{"formula": "Sc at the Σ7 [-111] symmetric tilt boundary with a (321) boundary plane in bcc Mo", "case": "one solute per 0.93 nm² of GB, occupying the Mo site that is most compressed", "xc": "r²SCAN", "remark": "this method missed its lab check", "impurity segregation energy with respect to the substitutional position in bulk Mo (negative = attractive) [eV]": 0.28}